Q: What does r2SCAN+rVV10 give for InGaCdO4 (R3m) (on the lattice of InGaZnO4)?
A: The calculated band gap is 1.39 eV.

Task: estimate the MACE-MPA-0 (machine-learned potential) result for cubic perovskite AlO3Y.
Answer: shear modulus (Hill average) 128.1 GPa, Young's modulus (Hill average) 314.0 GPa, elastic constant C11 346.2 GPa, elastic constant C12 113.6 GPa, elastic constant C44 136.5 GPa and Poisson's ratio (Hill average) 0.226

Task: estimate the LDA result for SnSi5C6 (P3m1) (-3% uniaxial strain along [11-20]) (remark: doubtful: the gap is so narrow that the bands may be inverted).
Answer: hole mass (harmonic mean over directions) 0.610 m_e

Task: estimate the PBEsol result for rhombohedral Sb (R-3m) (+2% uniaxial strain along [11-20]).
Answer: mean transverse strain -0.705 %